Computed values

free-standing (010) slab of polar orthorhombic (Pca21) Hf0.5Zr0.5O2 with 6 cation layers, polar axis c, Hf and Zr in alternate planes, at +1.5% biaxial strain, bare / LDA on r2SCAN+rVV10 geometries (remark: not checked against measurements) / energy of the equally strained crystal that it was cut from relative to the bulk monoclinic (P21/c) phase without strain: 84.2 meV per cation
isolated slab with 6 metal-atom layers built from bulk antipolar Pbca ZrO2 in the (010) orientation, indexed on a 10.1 × 5.3 × 5.1 Å cell, at +3% biaxial strain, bare / LDA on r2SCAN+rVV10 geometries (remark: not checked against measurements) / energy of the equally strained crystal that it was cut from relative to the bulk monoclinic (P21/c) phase without strain: 146.1 meV per cation